Calculated properties

NbWO$_{4}$ in Cmmm, -0.75% axial strain in the [100] direction; PET-OMAD-S (machine-learned potential); mean atomic volume 11.3 Å^3/atom
Ga$_{2}$AlP$_{3}$ in Cc; PBEsol; mean atomic volume 20.2 Å^3/atom
GaAl3Sb4 in Amm2; PBEsol; mean atomic volume 29.2 Å^3/atom
VMoCo$_{2}$Si$_{2}$ in Pmn2$_{1}$, (001) biaxial strain, ε = +0.75%; PBEsol; mean atomic volume 12.1 Å^3/atom
Sc2InAlO6 in R3, +1% biaxial strain in the (0001) plane; MACE-MPA-0 (machine-learned potential); mean atomic volume 11.5 Å^3/atom
HfZrS$_{4}$ in P$\bar{3}$m1, (0001) biaxial strain, ε = +2.4%; PET-MAD-S 1.6+D3(BJ) (machine-learned potential); mean atomic volume 23.3 Å^3/atom
Mg$_{6}$TeS$_{2}$Se$_{3}$ in C2; PBEsol; mean atomic volume 25.9 Å^3/atom
In4GaPAs4 in R3m, -1.2% uniaxial strain along [0001]; PET-OMat-S (machine-learned potential); mean atomic volume 27.7 Å^3/atom